DFT results

At the PBEsol+DMFT level, the (110) surface of Fe3Al5 (space group P4/mmm) (6.2 Å film) shows a largest lasting moment of a d shell in the paramagnet of 1.449 μB, a largest instantaneous moment of a d shell of 2.100 μB and a mass enhancement of the quasiparticles of 2.646. According to PBEsol+DMFT, intermetallic Hf2WCr3 (space group R-3m, No. 166) has a largest lasting moment of a d shell in the paramagnet of 0.145 μB and a largest instantaneous moment of a d shell of 2.028 μB. According to PBEsol+DMFT, the intermetallic ScTiAg4(110) surface (space group P4/mmm, No. 123) (9.7 Å film) has a largest lasting moment of a d shell in the paramagnet of 1.302 μB and a largest instantaneous moment of a d shell of 2.005 μB. At the PBEsol+DMFT level, vanadium replacing tungsten (site 2 of 3) in Ta3W3C2N4 (space group P3m1, No. 156) (8.33% V) shows a largest lasting moment of a d shell in the paramagnet of 0.059 μB and a largest instantaneous moment of a d shell of 1.681 μB. At the PBEsol+DMFT level, FeCo2Ga (space group Fm-3m) shows a largest lasting moment of a d shell in the paramagnet of 2.581 μB and a largest instantaneous moment of a d shell of 2.786 μB. According to PBEsol+DMFT, TiSnS4 (titanium tin sulfide) (space group P-3m1, No. 164) has a largest lasting moment of a d shell in the paramagnet of 0.032 μB and a largest instantaneous moment of a d shell of 1.389 μB. According to PBEsol+DMFT, intermetallic V3Co (space group Pm-3n, No. 223) has a largest lasting moment of a d shell in the paramagnet of 0.148 μB, a largest instantaneous moment of a d shell of 1.872 μB and a mass enhancement of the quasiparticles of 1.314. At the PBEsol+DMFT level, the intermetallic ScTi4In5(110) surface (space group P4/mmm, No. 123) (8.5 Å film) shows a largest lasting moment of a d shell in the paramagnet of 0.624 μB, a largest instantaneous moment of a d shell of 1.774 μB and a mass enhancement of the quasiparticles of 1.569. According to PBEsol+DMFT, a neutral vacant oxygen site (next to 1 Fe) in K2TiFeO6 (potassium titanium iron oxide) (space group P4mm, No. 99) (40-atom cell) has a largest lasting moment of a d shell in the paramagnet of 3.908 μB and a largest instantaneous moment of a d shell of 4.033 μB. At the PBEsol+DMFT level, a (110) slab of Fe4Ge (iron germanide) (about 9 Å thick, with Os for the outermost Fe) shows a largest lasting moment of a d shell in the paramagnet of 1.519 μB and a largest instantaneous moment of a d shell of 2.207 μB. According to PBEsol+DMFT, Co3NiAu2Cu2N2 (space group Fmmm, No. 69) has a largest lasting moment of a d shell in the paramagnet of 1.118 μB, a largest instantaneous moment of a d shell of 1.644 μB and a mass enhancement of the quasiparticles of 3.827. At the PBEsol+DMFT level, intermetallic Fe2Pt5Pd5 (space group C2/m, No. 12) shows a largest lasting moment of a d shell in the paramagnet of 2.958 μB and a largest instantaneous moment of a d shell of 3.086 μB. At the PBEsol+DMFT level, intermetallic Ti2CrCo (space group Fm-3m, No. 225) shows a largest lasting moment of a d shell in the paramagnet of 0.651 μB and a largest instantaneous moment of a d shell of 2.006 μB. According to PBEsol+DMFT, an atomically thin sheet of NiV2F12 (nickel vanadium fluoride) (space group P-1, No. 2) (1 layer) has a largest lasting moment of a d shell in the paramagnet of 1.892 μB and a largest instantaneous moment of a d shell of 1.922 μB. According to PBEsol+DMFT, Hf2MnB2 (hafnium manganese boride) (space group P4/mbm, No. 127) has a largest lasting moment of a d shell in the paramagnet of 0.283 μB, a largest instantaneous moment of a d shell of 1.853 μB and a mass enhancement of the quasiparticles of 1.263. At the PBEsol+DMFT level, Rh substituting for Co (16-fold site) in HfCo5 (space group F-43m) (1 in 20) shows a largest lasting moment of a d shell in the paramagnet of 1.383 μB and a largest instantaneous moment of a d shell of 1.782 μB. According to PBEsol+DMFT, Fe substituting for Co (site 2 of 2) in Co4Pt5Cu (space group P4/mmm) (12.5% Fe) has a largest lasting moment of a d shell in the paramagnet of 2.785 μB and a largest instantaneous moment of a d shell of 2.965 μB. According to PBEsol+DMFT, a neutral vacant cobalt site (site 2 of 5) in Mn2FeCo5B4 (manganese iron cobalt boride) (space group Cm, No. 8) (36-atom cell) has a largest lasting moment of a d shell in the paramagnet of 1.549 μB and a largest instantaneous moment of a d shell of 2.414 μB. According to PBEsol+DMFT, V substituting for Pt in PtS (space group P42/mmc) (1 in 16) has a largest lasting moment of a d shell in the paramagnet of 3.005 μB and a largest instantaneous moment of a d shell of 3.155 μB. At the PBEsol+DMFT level, iridium replacing platinum in A15 Mo3Pt (25% Ir) shows a largest lasting moment of a d shell in the paramagnet of 0.135 μB and a largest instantaneous moment of a d shell of 1.777 μB. According to PBEsol+DMFT, W2Mo2RuRhCo10 (space group Imm2, No. 44) has a largest lasting moment of a d shell in the paramagnet of 0.281 μB, a largest instantaneous moment of a d shell of 1.771 μB and a mass enhancement of the quasiparticles of 1.494. According to PBEsol+DMFT, intermetallic CoNiPtCu4 (space group C2/c, No. 15) has a largest lasting moment of a d shell in the paramagnet of 1.443 μB, a largest instantaneous moment of a d shell of 1.781 μB and a mass enhancement of the quasiparticles of 4.465. According to PBEsol+DMFT, a neutral vacant iron site in LiMgFeO3 (lithium magnesium iron oxide) (space group C2, No. 5) (36-atom cell) has a largest lasting moment of a d shell in the paramagnet of 4.648 μB and a largest instantaneous moment of a d shell of 4.680 μB. According to PBEsol+DMFT, bromine replacing boron in alpha-MoB2 (1 in 16) has a largest lasting moment of a d shell in the paramagnet of 0.142 μB and a largest instantaneous moment of a d shell of 1.778 μB. According to PBEsol+DMFT, a neutral native zirconium interstitial in ZrVSi2O7 (space group C2, No. 5) (33-atom cell) has a largest lasting moment of a d shell in the paramagnet of 2.933 μB and a largest instantaneous moment of a d shell of 3.003 μB. According to PBEsol+DMFT, a neutral vacant titanium site in Ti2Cr2GaS8 (titanium chromium gallium sulfide) (space group Imm2, No. 44) (26-atom cell) has a largest lasting moment of a d shell in the paramagnet of 3.020 μB and a largest instantaneous moment of a d shell of 3.264 μB. At the PBEsol+DMFT level, the intermetallic MnAl(101) surface (space group I41/amd, No. 141) (13.2 Å film) shows a largest lasting moment of a d shell in the paramagnet of 3.480 μB and a largest instantaneous moment of a d shell of 3.612 μB. According to PBEsol+DMFT, Co2HfSi2 (cobalt hafnium silicide) (space group I4/mmm, No. 139) has a largest lasting moment of a d shell in the paramagnet of 0.123 μB and a largest instantaneous moment of a d shell of 1.347 μB. At the PBEsol+DMFT level, intermetallic Co6CuAg2Al6 (space group Fmmm, No. 69) shows a largest lasting moment of a d shell in the paramagnet of 0.561 μB, a largest instantaneous moment of a d shell of 1.462 μB and a mass enhancement of the quasiparticles of 2.042. At the PBEsol+DMFT level, Gd substituting for La (18-fold site) in La2Cu9Mn3As7 (space group P-6) (1 in 4) (remark: not the ground state) shows a largest lasting moment of a d shell in the paramagnet of 3.637 μB and a largest instantaneous moment of a d shell of 3.758 μB. According to PBEsol+DMFT, CoTeBr (space group Pmmn, No. 59) has a largest lasting moment of a d shell in the paramagnet of 0.216 μB, a largest instantaneous moment of a d shell of 1.373 μB and a mass enhancement of the quasiparticles of 1.669. At the PBEsol+DMFT level, Fe4PdPtB4 (space group P4/m) shows a largest lasting moment of a d shell in the paramagnet of 1.346 μB, a largest instantaneous moment of a d shell of 2.143 μB and a mass enhancement of the quasiparticles of 3.012.